Simulation summary

Calculations on the (010) surface of BaYNO (Pca21) (8.4 Å film) with HISS yield a calculated smallest direct gap of 2.094 eV.

Calculations on Bi2SOTe (I-4m2) with PBEsol+D3(BJ) (remark: doubtful: it includes the strain energy of another functional's geometry) yield an energy of mixing from Bi2O2Te and Bi2S2Te in the I4/mmm structure of 198.1 meV/atom.

With r²SCAN, we obtain for TiPt5 intermetallic (P2/m) a lattice constant a of 3.889 Å, a lattice constant b of 3.979 Å, a lattice constant c of 6.206 Å, a density of 18.63 g/cm³, a mean distance to the nearest neighbour of 2.719 Å and a mean distance from Ti to its 12 nearest neighbours of 2.753 Å.

With N12, we obtain for the zirconium titanium niobium antimonide Zr3TiNb2Sb2 (I4mm) an energy of formation of -0.45 eV/atom.

Calculations on a tin-for-indium substitution in Pd3Cu2In intermetallic (C2/m) (1 in 6) with r²SCAN yield a density of states within about 0.4 eV of the Fermi level of 0.289 states/eV per atom.

Calculations on a thin (110)-oriented layer of titanium cobalt silicide TiCo2Si (about 8 Å thick) with SOGGA (remark: doubtful) yield a largest spin moment on one atom of 0.142 μB.

With HSE06, we obtain for a neutral arsenic antisite on the chlorine site in Ca3AsClBr2 (P4/mmm) (28-atom cell) a calculated widest gap near the Fermi level of 0.992 eV, a calculated gap between filled and empty levels of 0.000 eV and a net spin moment of the cell of 2 μB.

Calculations on the yttrium nickel germanide Y2NiGe3 (P6/mmm) with HISS yield a density of states within about 0.4 eV of the Fermi level of 0.268 states/eV per atom.

Calculations on a (110)-oriented surface of iridium nickel silicide IrNiSi (F-43m) (15.4 Å film) with r²SCAN yield a surface energy of 2.24 J/m2.

Calculations on Ir2Zn2B (P4/mbm) with optB88-vdW yield a density of states within about 0.4 eV of the Fermi level of 0.317 states/eV per atom.

With LDA, we obtain for VSnS3Te (P3m1) a density of states within about 0.4 eV of the Fermi level of 0.459 states/eV per atom, a spin polarisation near the Fermi level of 66.16 % and a largest spin moment on one atom of 1.462 μB.

With r²SCAN, we obtain for the indium hafnium oxide In2Hf2O7 (C2/m) a volume of 15.0 Å³/atom.

Calculations on KNa7O4 (P3m1) with optB86b-vdW (remark: doubtful: it includes the strain energy of another functional's geometry) yield an energy of formation of -1.20 eV/atom.

Calculations on NiAsO4 (I41md) with r²SCAN yield a largest spin moment on one atom of 0.994 μB.

With r²SCAN, we obtain for the zirconium platinum germanide Zr2PtGe2 (C2/m) a mean distance from Zr to its 8 nearest neighbours of 2.927 Å.

Calculations on the (100) surface of CoPt3Ni2 (C2/m) (6.5 Å film) with rev-vdW-DF2 yield a work function of 5.49 eV.

Calculations on Li2BeGe (Imm2) with HSE06 yield a calculated band gap of 0.61 eV.

With r2SCAN+rVV10, we obtain for an antimony-for-chromium substitution (site 2 of 2) in rubidium chromium chloride RbCrCl3 (C2/c) (1 in 8) (remark: not the ground state; doubtful: it includes the strain energy of another functional's geometry) a substitution energy of 2.75 eV.

Calculations on a (110)-oriented surface of aluminum nitride (P4_2/mnm) (16.8 Å film) with r²SCAN yield a surface energy of 2.60 J/m2.

Calculations on a lead-for-niobium substitution in magnesium zirconium niobium nitride Mg4ZrNb3N8 (R-3m) (1 in 6) with r²SCAN yield a lattice constant a of 6.280 Å, a lattice constant c of 15.43 Å, a mean distance from the doped site to its 6 nearest neighbours of 2.302 Å and a change in volume per atom of 3.090 %.

Calculations on a (100)-oriented surface of Nb2W2Mo3 intermetallic (C2/m) (14.9 Å film) with vdW-DF-cx yield a density of states within about 0.2 eV of the Fermi level of 0.715 states/eV per atom.

Calculations on a neutral Sn vacancy (site 4 of 6) in Sn3Ge3Si (Cm) (42-atom cell) with r²SCAN yield a mean outward shift of the defect site's first shell of neighbours of -0.448 Å and a largest shift of a host atom of 0.546 Å.

Calculations on LaScI2Br2 (Pm) with r2SCAN+D3(BJ)-ATM yield a density of states within about 0.4 eV of the Fermi level of 0.654 states/eV per atom and an energy of mixing from ScIBr and LaIBr in the P21/m structure of 17.72 meV/atom.

Calculations on an ultrathin sheet of orthorhombic silicon diarsenide (3 layers) with HSE06+D3 yield an ionization energy of 5.52 eV.

Calculations on the calcium gallium nitride Ca5Ga2N4 (Cmce) with r²SCAN yield a volume of 17.4 Å³/atom.

With r2SCAN+SOC, we obtain for a (010)-oriented surface of Ba2N2F (C2/c) (6.2 Å film) (remark: doubtful: it includes the strain energy of another functional's geometry) a surface energy of 0.65 J/m2.

Calculations on a neutral Ge vacancy in TaWGe2Si2 (P4/mmm) (24-atom cell, from the pure elements) with r²SCAN yield a defect formation energy of 2.46 eV.

With OFR2, we obtain for Ge2SbTe4 (C2/m) a density of states within about 0.2 eV of the Fermi level of 0.426 states/eV per atom.

With r²SCAN, we obtain for MgLaSn intermetallic (Fmmm) an elastic Debye temperature of 273.3 K.

Calculations on an arsenic-for-sulfur substitution (site 2 of 2) in Ge3STe2 (P1) (1 in 8) with HSE06 yield a calculated widest gap near the Fermi level of 0.543 eV and a calculated gap between filled and empty levels of 0.000 eV.

With r²SCAN, we obtain for the (110) surface of PdSn (Pnma) (9.9 Å film) a work function of 4.43 eV.

With r²SCAN, we obtain for SrScPt2Zn (I-4m2) a density of states within about 0.4 eV of the Fermi level of 0.522 states/eV per atom.